First-principles data

[RPBE] Cu diffusion along the coincidence interface of Ru(0001) with N-terminated WC-type TaN(0001), domain-matched at 16:13 surface unit cells, 13.9° twist, TaN carrying strains of 2.2% and 2.2% (remark: the same calculation in r2SCAN missed its lab check; an idealized interface; not relaxed in its magnetic state): energy barrier for migration along [2-1-10] of the pair formed by Cu on a Ru site and a Ru vacancy = 1.94 eV, energy barrier for migration along [01-10] of the pair formed by Cu on a Ru site and a Ru vacancy = 1.94 eV